DFT results

Formula; Space group; Method; Result; experiment
monoclinic CrFe5C2; P2_1/m; DFT-PBE; "largest atomic moment 1.86 μB; magnetisation 1.11 T; size of the spin polarisation at Fermi level 16 %; lead of parallel spins over the best other order 38 meV per magnetic atom"; -
orthorhombic Rb2LiPO4; Cmc2_1; DFT-HSE06; computed band gap 6.34 eV; -
SiPH6I; R3m; r2SCAN+D4; formation energy -0.07 eV/atom; -
tetragonal BaTa2O6; P4/mmm; DFT-r2SCAN; "density 7.77 g/cm³; energy above competing phases 56 meV/atom; cohesive energy 7.12 eV/atom"; BaTa2O6 (hexagonal, P6/mmm): density 7.65 g/cm³ (experimental density)